Computed values

DFT (r2SCAN) run on Sn3Zn3Hg4Tl2O16 (P2, monoclinic) finished: ΔE_f = -1.16 eV per atom
DFT (r2SCAN) run on Hf2CdCaO6 (Pmc21, orthorhombic) finished: ΔE_f = -3.21 eV per atom